formula & case & functional & remark & high-frequency dielectric constant along a & high-frequency relative permittivity ε$_∞$ in the b direction & ε$_∞$ along c \\
\hline
rutile TiO2 with 4 V for Ti and 1 Ti vacancy in 12 formula units & lowest arrangement found, stress-free, space group P1, the ideal rutile cell's axes a ≤ b & DFT-LDA & the same calculation in PBEsol on the r2SCAN+rVV10 structure missed its lab check & 7.46 & 7.41 & 8.46 \\
perovskite (SrZrO$_3$)_8 containing 1 Zr-site In and 1 O-site F & zero-stress geometry in P1, lowest-energy atomic arrangement found, axes chosen so that a$_{pc}$ ≤ b$_{pc}$ ≤ c$_{pc}$ & GGA-PBEsol & the same calculation in PBEsol on the r2SCAN+rVV10 structure missed its lab check & 4.55 & 4.55 & 4.44 \\
perovskite (SrTiO$_3$)_8 containing 4 substitutional Ba at Sr positions & one quasi-random cell, (111) film at -2% biaxial strain, space group Cc, pseudocubic axes a ≤ b ≤ c & GGA-PBEsol & the same calculation in PBEsol on the r2SCAN+rVV10 structure missed its lab check; for one orientation of the dopants & 6.29 & 6.29 & 6.29 \\
perovskite BaTiO3 with 1 Ca for Ba and 1 Zr for Ti in 8 formula units & one quasi-random cell, stress-free, space group R3m, pseudocubic axes a ≤ b ≤ c & GGA-PBEsol & the same calculation in PBEsol on the r2SCAN+rVV10 structure missed its lab check & 5.71 & 5.71 & 5.71 \\
perovskite (SrTiO$_3$)_8 containing 6 substitutional Pb at Sr positions & single SQS cell, stress σ = 0, SG P4mm, pseudocubic setting with a ≤ b ≤ c & PBEsol on r²SCAN+rVV10 geometries & this method missed its lab check & 7.09 & 7.09 & 6.50 \\
perovskite (BaZrO$_3$)_8 containing 1 substitutional Ge at Zr positions & sp. gr. C2/m, zero applied stress, pseudo-cubic basis with c ≥ b ≥ a & GGA-PBEsol & the same calculation in PBEsol on the r2SCAN+rVV10 structure missed its lab check; its symmetry isn't settled & 4.93 & 4.95 & 4.95 \\
anatase TiO$_2$:Dy,Ta (1 Dy and 1 Ta at Ti sites, 16-formula-unit cell) & most stable of the configurations tested, unstressed, P1 space group, axes in the ideal anatase setting with a ≤ b & DFT-LDA & the same calculation in PBEsol on the r2SCAN+rVV10 structure missed its lab check & 6.52 & 6.46 & 5.90 \\
Be-alloyed rock-salt CaO containing 8 Be in place of Ca per 16 formula units & P1, one SQS, σ$_{ij}$ = 0, pseudocubic frame with a ≤ b ≤ c & GGA-PBEsol & the same calculation in PBEsol on the r2SCAN+rVV10 structure missed its lab check; the rock-salt cell is probably only metastable; the rock-salt cell is partly reconstructed & 3.27 & 3.30 & 3.31 \\
perovskite LaLuO3 & (111) film at -2% biaxial strain, space group P21/c, pseudocubic axes a ≤ b ≤ c & PBEsol on r²SCAN+rVV10 geometries & this method missed its lab check & 4.53 & 4.74 & 4.74 \\